Computed values

hydroxyl-terminated α-Al2O3(0001) at a bridging OH coverage of 15.3 nm⁻², O atom (in C3H8AlO2; bonded to H and Al) of the adsorbed product of the step O-AlMe(OiPr)* + H2O → O-Al(OH)(OiPr)* + CH4 (earlier: AlMe2(OiPr) monomer binds at O-H and loses Me as CH4), θ = 0.73 nm⁻²; r2SCAN+rVV10 (remark: the product may have lower forms); bond distance R(O–H) 0.96 Å; bond distance R(O–Al) 1.74 Å; vertical distance above the highest heavy atom of the adsorbate-free surface 2.5 Å
a-SiO2 with OH coverage of 4.1 nm⁻², surface O atom (bonded to H and Si, and to Al of the adsorbate; donating an H bond to O; 1.5 Å below the adsorbate-free surface's top heavy atom) beside intact adsorbed Al(NMe2)3, θ = 0.69 nm⁻²; r2SCAN+rVV10 (remark: one small patch, and a learned potential made the glass; the surface is metastable, as it has a lower form; at best metastable, as a reacted form is lower); bond distance R(O–H) 0.98 Å; bond distance R(O–Si) 1.74 Å; O–Al bond length to the adsorbate 1.87 Å; H-to-acceptor separation in the H bond donated to oxygen 1.81 Å
hydroxylated monoclinic HfO2(-111), with 2.3 terminal OH and 2.3 bridging OH per nm², O atom (in Cl2HHfO; bonded to H and Hf, and to Hf of the surface) of the adsorbed product of the step O-HfCl3* + H2O → O-HfCl2(OH)* + HCl (earlier: HfCl4 binds at O-H and loses Cl as HCl), coverage 0.76 per nm²; r2SCAN+rVV10 (remark: the product may have lower forms); bond distance R(O–H) 0.97 Å; bond distance R(O–Hf) 2.08 Å; adsorbate–substrate bond distance d(O–Hf) 2.18 Å; vertical distance above the highest heavy atom of the adsorbate-free surface 0.5 Å